First-principles data

PBEsol predicts that C15 ScAl2 (Fd-3m) has an average volume per atom of 17.8 Å³/atom.
PBE predicts that CoAu<sub>2</sub>Cu<sub>3</sub> (P2/m, No. 10) (-0.5% biaxial strain in the (001) plane) has a total magnetic moment per atom of 0.27 μB per atom.